When NbRuBa₂O₆ (space group #123) (-1.5% biaxial strain parallel to (110)) is calculated with DFT-PBEsol, the lattice constant a is 4.043 Å, the lattice constant c is 7.890 Å, the density is 7.274 g/cm³, the mean distance to the nearest neighbour is 2.139 Å, the shortest distance from O to its first shell of neighbours is 1.938 Å and the longest distance from O to its first shell of neighbours is 2.021 Å.